Simulation summary

[r²SCAN] nickel monosilicide (NiSi) (Pnma, #62), P on Si's site near Si on Ni's site: distance from the P defect atom to the nearest Si site of the perfect lattice = 0.16 Å